HSE gives a Ni-on-Cu substitution in GaHg$_{2}$CuTe$_{4}$ (space group No. 121) (1-in-4 replacement) a calculated largest energy gap near the Fermi level of 0.464 eV, a calculated E$_{gap}$ (HOMO-LUMO) of 0.464 eV, a cell spin magnetic moment of 1 μB and a maximum local spin moment of 0.938 μB.
r²SCAN+rVV10 gives cobalt phosphosulphide (space group No. 14) a harmonic average of the effective mass of holes over crystal directions of 0.339 m_0.
DFT-LDA predicts that O substituting for F (site 1 of 3) in Cs3YF6 (space group P-1) (1 in 18) has a cell spin magnetic moment of 1 μB and a maximum local spin moment of 0.927 μB.
HSEsol predicts that the (101) facet of Ag$_{2}$ScY$_{3}$ (space group No. 123) (13.6 Å thick film) has a DOS near E$_{F}$ (about ±0.2 eV) of 0.749 states/eV per atom.
r²SCAN gives Cu$_{7}$Pt$_{5}$ (space group No. 12) a DOS near E$_{F}$ (about ±0.4 eV) of 0.607 states/eV per atom.
HSE predicts that a La-on-Ba substitution in CuBaSi$_{2}$P$_{3}$ (space group No. 11) (1-in-6 replacement) (remark: doubtful: it includes the strain energy of another functional's geometry) has a substitution energy E$_{sub}$ of 1.01 eV.
GGA-PBEsol gives CaY2Au3 (space group P4/mmm) a calculated band gap E$_{g}$ of 0.00 eV.
HSE predicts that a Sn-on-Sb substitution (9-fold site) in Pd$_{6}$BaSb$_{4}$ (space group No. 187) (1-in-12 replacement) has a DOS near E$_{F}$ (about ±0.4 eV) of 0.373 states/eV per atom.
HSE predicts that SnAlAgSe$_{4}$ (space group No. 74) has a R(589 nm) of 26.06 %, a refractive index n (λ = 589 nm) of 3.002, an optical extinction coefficient at a wavelength of 589 nm of 0.473, a refractive index n (λ = 193 nm) of 2.100 and an optical extinction coefficient at a wavelength of 193 nm of 2.304.
HSE gives a neutral interstitial B atom in Ti$_{5}$Se$_{8}$ (space group No. 12) (26-site supercell, μ_Se at the Se-rich limit) (remark: doubtful: it includes the strain energy of another functional's geometry) a defect formation enthalpy ΔH$_{f}$ of 2.39 eV.
HSE predicts that As substituting for Sn in Zr6IrSn2 (space group P-62m) (1 in 6) has a DOS near E$_{F}$ (about ±0.4 eV) of 0.700 states/eV per atom.
HSE predicts that the (10$\bar{1}$0) facet of AlIrF$_{6}$ (space group No. 148) (4.3 Å thick film) has a calculated band gap E$_{g}$ of 2.94 eV.
GGA-PBEsol gives AuNiLa$_{2}$Mg$_{4}$ (space group No. 38) a Debye temperature Θ$_{D}$ from the average sound velocity of 250.1 K.
r²SCAN gives the neutral Ca self-interstitial in TiIn$_{2}$CaO$_{6}$ (space group No. 146) (40-atom supercell) a largest displacement of a host atom of 0.539 Å.
HSE gives the (11$\bar{2}$0) facet of hexagonal perovskite rubidium cobalt trichloride (space group No. 194) (10.4 Å thick film) a maximum local spin moment of 2.715 μB.
GGA-PBEsol predicts that CdLiRbS$_{2}$ (space group No. 12) has a harmonic average of the effective mass of holes over crystal directions of 0.795 m_0.